r2SCAN+rVV10 gives Tl2KCsCl8 (I-4) an electron density-of-states effective mass of 0.80 m0, a Nc at 300 K of 1.8e+19 cm⁻³, a splitting between the lowest and second-lowest conduction bands of 0.58 eV, an effective hole mass of 11 m0, a mh* (DOS) of 16 m0 and an effective density of states for holes at T = 300 K of 1.6e+21 cm⁻³.
r2SCAN meta-GGA gives Al4GaCuSe8 (P-42m) a calculated dE_g^dir/d ln V of -0.02 eV and an incompressibility K of 45.3 GPa.
r2SCAN+rVV10 predicts that CrSe2 (P-3m1) has a net magnetic moment μ of 0.77 μB/atom.
r2SCAN meta-GGA predicts that Cu10MgY (Pmmm) has a width of the hyperbolic frequency range of 0.00 eV and an average interband dielectric loss factor ε″ over the 800–2500 nm band of 45.
r2SCAN meta-GGA gives YFeNi4 (P-6m2) a perceptual lightness L* of 83, a colour parameter a* of 0.00, a yellowness (b*) of 2 and a C* value in CIELAB color space of 2.
r2SCAN meta-GGA predicts that RbAgTcF6 (P-31c) has an electron density-of-states effective mass of 9.2 m0, a Nc at 300 K of 7e+20 cm⁻³, an E(next same-spin CB) − E(lowest CB) of 0.00 eV, a separation between the spin-up and spin-down conduction band minima of 0.40 eV, an effective hole mass of 21 m0 and a mh* (DOS) of 14 m0.
r2SCAN+rVV10 predicts that GaPSe4 (P21/c) has a mh* (DOS) of 1.1 m0, an effective density of states for holes at T = 300 K of 3e+19 cm⁻³ and a ΔE(VB1–VB2) of 0.27 eV.
r2SCAN+U gives Bi2NiO6 (P42/mnm) an absolute value of the spin moment μS at the Ni site (SOC included) of 1.68 μB.
r2SCAN meta-GGA predicts that Sr2Cu3GaAl4 (P-4m2) has a closest Cu–Al contact distance of 2.53 Å, a closest Ga–Al contact distance of 2.58 Å and a closest Sr–Al contact distance of 3.27 Å.
r2SCAN meta-GGA gives CuPt6Mo (P4/mmm) a perceptual lightness L* of 89, a colour parameter a* of -1, a yellowness (b*) of 2 and a C* value in CIELAB color space of 2.
r2SCAN meta-GGA gives PtIr7Rh2 (P-1) an imaginary part of the dielectric constant due to interband transitions at 3 eV of 17 and an imaginary part of the dielectric constant due to interband transitions at 5 eV of 4.8.
r2SCAN meta-GGA gives LaPd10Pt2 (Fmmm) an imaginary part of the dielectric constant due to interband transitions at 0.5 eV of 123, an imaginary part of the dielectric constant due to interband transitions at 0.75 eV of 71, an imaginary part of the dielectric constant due to interband transitions at 1 eV of 48, an imaginary part of the dielectric constant due to interband transitions at 1.25 eV of 35, an imaginary part of the dielectric constant due to interband transitions at 1.5 eV of 28 and an imaginary part of the dielectric constant due to interband transitions at 2 eV of 19.